Task: estimate the ωB97M-V/SMD//B3LYP-D4 result for the aqueous reaction of OH⁻ and N(CH<sub>3</sub>)<sub>4</sub>⁺ with Si(NH<sub>2</sub>)(OH)<sub>2</sub>-NH<sub>2</sub> (a model cluster for Si3N4) that breaks the Si–N bond (explicit solvation by 3 extra waters, 1 molar etchant in preassociated form, associative channel) (remark: this method missed its lab check; in ωB97M-V/SMD it lies below a neighboring minimum, so is no barrier from that side).
Answer: ΔG(TS3, Si–N cleavage + H transfer) vs. separated reactants at 25 °C 3.5 kJ/mol

Q: What does ωB97M-V/SMD//B3LYP-D4 give for the aqueous cleavage of the Ge-O bond of GeF3-OSi(OH)3 (a cluster model of a silicate of Ge) by HF (3 further explicit waters, etchant at 1 mol/L, associative path) (remark: this method missed its lab check; in ωB97M-V/SMD it lies below a neighboring minimum, so is no barrier from that side)?
A: The ΔG(TS3, H transfer) vs. separated reactants at 25 °C is -54.3 kJ/mol.

Q: What does LC-ωPBE-D3(BJ)/SMD//B3LYP-D4 give for HBr attack on an In(OH)<sub>2</sub>(H<sub>2</sub>O)-PH<sub>2</sub> cluster representing InP with In–P bond rupture in aqueous medium (via initial addition of the incoming ligand to the metal, 1 M etchant as a preformed complex, 3 added explicit waters) (remark: this method missed its lab check; in ωB97M-V/SMD it lies below a neighboring minimum, so is no barrier from that side; includes the metal's uptake of water; the metal may hold too few waters)?
A: The ΔG(separated reactants → In-P cleavage TS3) at 25 °C is -36.7 kJ/mol.

Q: What does ωB97M-V/C-PCM//B3LYP-D4 give for the aqueous cleavage of the Si-C bond of SiF3-C≡CH (a cluster model of a low-k film, as made or after a plasma) by OH⁻ (3 further explicit waters, etchant at 1 mol/L, associative path) (remark: this method missed its lab check; in ωB97M-V/SMD it lies below a neighboring minimum, so is no barrier from that side)?
A: The ΔG(TS3, 2 H transfers) vs. separated reactants at 25 °C is -23.6 kJ/mol.

Q: What does PBE0-D3(BJ)/SMD//B3LYP-D4 give for the Si-Ge bond-breaking step in wet etching of SiGe (modeled by the SiF<sub>3</sub>-Ge(SiH<sub>3</sub>)<sub>3</sub> cluster) by liquid water (in neat water with 3 additional explicit waters, associative route) (remark: this method missed its lab check; in ωB97M-V/SMD it lies below a neighboring minimum, so is no barrier from that side)?
A: The ΔG(TS3, H transfer) vs. separated reactants at 25 °C is 27.9 kJ/mol.

Q: What does LC-ωPBE-D3(BJ)/SMD//B3LYP-D4 give for H<sub>3</sub>PO<sub>4</sub> attack on a Ga(OH)<sub>2</sub>(H<sub>2</sub>O)-AsH<sub>2</sub> cluster representing GaAs with Ga–As bond rupture in aqueous medium (explicit solvation by 4 further H2O, 1 mol dm⁻³ etchant, mechanism in which the metal first coordinates the new ligand) (remark: this method missed its lab check; includes the metal's uptake of water; the metal may hold too few waters)?
A: The ΔG(separated reactants → Ga-As cleavage TS3) at 25 °C is -4.7 kJ/mol.

Q: What does ωB97M-V/SMD//B3LYP-D4 give for Si–Si bond cleavage in the silicon cluster model SiH(OH)<sub>2</sub>-SiH<sub>3</sub> by HF and H<sub>3</sub>O⁺ in aqueous solution (explicit solvation by 3 extra waters, 1 molar etchant in preassociated form, associative channel) (remark: this method missed its lab check; in ωB97M-V/SMD it lies below a neighboring minimum, so is no barrier from that side)?
A: The ΔG(TS3, 3 H transfers) vs. separated reactants at 25 °C is 72.9 kJ/mol.

Q: What does LC-ωPBE-D3(BJ)/SMD//B3LYP-D4 give for the aqueous cleavage of the Si-N bond of Si(NHSiH3)2(NH2)-NHSiH3 (a cluster model of silicon nitride) by HF with HCl (3 further explicit waters, etchant at 1 mol/L, its parts already together, associative path) (remark: this method missed its lab check)?
A: The ΔG(separated reactants → Si-N cleavage TS3) at 25 °C is -52.0 kJ/mol and the Gibbs free energy change from the separated reactants to the product complex at 25 °C is -106.0 kJ/mol.

Task: estimate the ωB97M-V/SMD//B3LYP-D4 result for the rupture of the Si–N linkage upon H<sub>2</sub>F<sub>3</sub>⁻ attack on Si(NH<sub>2</sub>)<sub>2</sub>(OH)–N(SiH<sub>3</sub>)<sub>2</sub> (a molecular model of silicon nitride) in aqueous media (extra explicit waters: 3, etchant: 1 M, mechanism: associative) (remark: this method missed its lab check; the vibrations don't confirm a saddle).
Answer: free-energy change at 25 °C on going from the isolated reactants to the third transition state (formation of the Si-F bond) -27.2 kJ/mol

Task: estimate the ωB97M-V/SMD//B3LYP-D4 result for the aqueous scission of the silicon–germanium bond in Si(GeH<sub>3</sub>)<sub>2</sub>(OH)-GeH<sub>3</sub> (a molecular model for SiGe) by HF in the presence of H<sub>3</sub>O⁺ (explicit solvation by 3 extra waters, 1 molar etchant in preassociated form, associative channel) (remark: this method missed its lab check; in ωB97M-V/SMD it lies below a neighboring minimum, so is no barrier from that side).
Answer: ΔG(TS3, 2 H transfers) vs. separated reactants at 25 °C 81.6 kJ/mol

Q: What does PBE0-D3(BJ)/SMD//B3LYP-D4 give for the aqueous cleavage of the Si-N bond of Si(OSiH3)2(NH2)-NHSiH3 (a cluster model of silicon oxynitride) by two HF (3 further explicit waters, etchant at 1 mol/L, its parts already together, associative path) (remark: this method missed its lab check; in ωB97M-V/SMD it lies below a neighboring minimum, so is no barrier from that side)?
A: The free-energy change at 25 °C on going from the isolated reactants to the third transition state (formation of the Si-F bond) is -7.4 kJ/mol and the fourth transition-state free energy with respect to infinitely separated reactants (silicon–nitrogen bond cleavage, 25 °C) is -40.9 kJ/mol.

Task: estimate the LC-ωPBE-D3(BJ)/SMD//B3LYP-D4 result for the aqueous cleavage of the Si-O bond of SiF-O at a corner of the cube Si8O12, whose other corners bear H (a cluster model of SiO2) by HF2⁻ (3 further explicit waters, etchant at 1 mol/L, associative path) (remark: this method missed its lab check; in ωB97M-V/SMD it lies below a neighboring minimum, so is no barrier from that side).
Answer: ΔG(TS3, H transfer) vs. separated reactants at 25 °C 33.8 kJ/mol

Task: estimate the LC-ωPBE-D3(BJ)/SMD//B3LYP-D4 result for Si–N bond rupture upon HF attack on the silicon nitride model compound SiF<sub>3</sub>-NHSiF<sub>3</sub> in aqueous media (extra explicit waters: 3, etchant: 1 M, mechanism: associative) (remark: this method missed its lab check; in ωB97M-V/SMD it lies below a neighboring minimum, so is no barrier from that side).
Answer: ΔG(TS3, H transfer) vs. separated reactants at 25 °C 1.8 kJ/mol

Q: What does PBE0-D3(BJ)/SMD//B3LYP-D4 give for Zr–O bond cleavage by H<sub>3</sub>PO<sub>4</sub> in the zirconium silicate cluster model Zr(OH)<sub>3</sub>-OSi(OH)<sub>3</sub> in aqueous solution (explicit solvation by 3 further H2O, 1 mol dm⁻³ etchant, mechanism in which the metal first coordinates the new ligand) (remark: this method missed its lab check; includes the metal's uptake of water; the metal may hold too few waters; forms with a further bridge, which can be much lower, were left out)?
A: The ΔG(separated reactants → Zr-O cleavage TS3) at 25 °C is -21.4 kJ/mol and the Gibbs free energy change from the separated reactants to the product complex at 25 °C is -53.6 kJ/mol.

Task: estimate the PBE0-D3(BJ)/SMD//B3LYP-D4 result for the aqueous SiF<sub>3</sub>-N(CH<sub>3</sub>)SiH<sub>3</sub> + OH⁻ reaction (Si–N cleavage, SiCN cluster model) (extra explicit waters: 3, etchant: 1 M, mechanism: associative) (remark: this method missed its lab check; in ωB97M-V/SMD it lies below a neighboring minimum, so is no barrier from that side).
Answer: ΔG(TS3, H transfer) vs. separated reactants at 25 °C -25.9 kJ/mol and fourth transition-state free energy with respect to infinitely separated reactants (silicon–nitrogen bond cleavage, 25 °C) -39.0 kJ/mol

Task: estimate the LC-ωPBE-D3(BJ)/SMD//B3LYP-D4 result for the aqueous cleavage of the Si-O bond of Si-OH at a corner of the cage Si4O6, whose other corners bear H (a cluster model of SiO2) by water (helped by H3PO4) (extra explicit waters: 3, etchant: 1 M, mechanism: associative) (remark: this method missed its lab check; in ωB97M-V/SMD it lies below a neighboring minimum, so is no barrier from that side).
Answer: ΔG(TS3, 2 H transfers) vs. separated reactants at 25 °C 43.2 kJ/mol